Simulation summary

| crystal | symmetry | functional | states at the Fermi level per eV per atom of its element (Y 4d) | states at the Fermi level per eV per atom of its element (Pt 5d) | states at the Fermi level per eV per atom of its element (In 5s) | states at the Fermi level per eV per atom of its element (In 5p) |
|---|---|---|---|---|---|---|
| orthorhombic In4Pt4Y3 | Immm, no. 71 | r²SCAN | 0.75 | 0.18 | 0.051 | 0.41 |